First-principles data

Calculations on Sr$_{5}$N$_{2}$SeS (Cm) with DFT-PBEsol yield a m$_{e}$* of 0.25 m0.